First-principles data

crystal & system & functional & remark & W 4f7/2 BE (vs. EF, one-point calibration to experiment) [eV] & W 4f7/2 BE shift from the substrate signal [eV] \\
\hline
bare W(110) & surface W atom (bonded to 10 W, and to N of the adsorbate; 0.1 Å above the adsorbate-free surface's top heavy atom; one of 4 alike) beside the adsorbed product of the step Ta(NMe2)5 → Ta(NMe2)4* + NMe2*, coverage 0.88 per nm² & RPBE ΔSCF on r2SCAN+rVV10 geometries & its lab check passed, but had no case like this; the product may have lower forms & 31.28 & -0.11 \\